DFT results

| Formula | Case | Theory | Remark | (+2/+1) charge transition level above the VBM of 4H-SiC [eV] | (+1/0) charge transition level above the VBM of 4H-SiC [eV] |
|---|---|---|---|---|---|
| C substituting for Si close to the interface of SiO2 with the polar 4H-SiC surfaces | 4H-SiC(0001) Si-face/SiO2, interface no. 1, 0.8 Å on the semiconductor side | TASK | one site in one model; a metastable level in HSE06; includes a wider rearrangement of the stack; its depth differs with its charge; the same calculation in HSE06 missed its lab check | 0.30 | 0.02 |